Calculated properties

Q: What does RPBE//r2SCAN+rVV10 give for the etch step (*O)3HfF + HF(g) → (*O)2HfF2···*OH (HF adding across the Hf-O back bond; Hf in place of the reacting Si atom) on α-cristobalite SiO2(101) with 4.9 single silanols per nm² (1.63 nm² cell) (remark: not checked against measurements)?
A: The pre-reaction adsorption energy (negative = favorable) is -0.36 eV, the ΔE_rxn from isolated reactants to product is -0.40 eV and the reaction energy from separated reactants to product at the most favorable site found is -0.91 eV.

Task: estimate the LAK on r2SCAN geometries result for an In atom (bonded to 5 O at 2.01 to 2.35 Å) in amorphous InGaZnO4 of low density (4.75 g/cm³) (defect-free, quenched sample 2) (remark: such values missed their lab check, which had only other elements; a learned potential made the glass).
Answer: indium-115 quadrupolar coupling C_Q -188 MHz

Task: estimate the r2SCAN+rVV10 result for a 2-atom palladium nucleus on the clean monoclinic HfO2(-111) surface (lowest-energy structure found, unreacted with the surface) (remark: this method missed its lab check; this method wrongly makes the bulk metal magnetic).
Answer: formation energy per atom relative to the bulk metal 1.89 eV